- CH2C(CH2)OH(ads) → CH2C(CH)OH(ads) + H(ads) on the Ir(111) surface: rev-vdW-DF2 (remark: not checked against measurements) energy change of the surface reaction, each species adsorbed on its own -0.06 eV
- reaction acac* + HI* → Hacac* + I* on Co(0001), Hacac: acetylacetone (enol), acac: acetylacetonate: r2SCAN+rVV10//rev-vdW-DF2 (remark: not checked against measurements) energy change of the surface reaction, each species adsorbed on its own -1.30 eV